Simulation summary

compound, space group, case, functional, remark, mean Fermi velocity [10⁵ m/s]
PdSnBi2, Cmmm, on the lattice of PdSnSb2, optB88-vdW, doubtful, 8.445
L1₂-ordered AgPt3, -, -, optB86b-vdW, -, 4.191